The Zn interstitial (Zn_i) in α-quartz silica was studied in DFT-HSE06 (remark: a lower state may be missing; a charge may not be stable; this method missed its lab check on levels), where its ZPL (h⁺ capture at q = +1) equals 4.68 eV, its lattice relaxation energy for hole capture by the +1 charge state equals 2.06 eV, its avg. phonon energy (h⁺ capture at q = +1) equals 58 meV, its ΔEb (classical, nonradiative hole capture, q = +1) equals 0.83 eV, its Eem (radiative h⁺ capture, initial charge +1) equals 2.62 eV and its spectral width of the emission at T = 300 K (h⁺ capture, initial q = +1) equals 0.91 eV.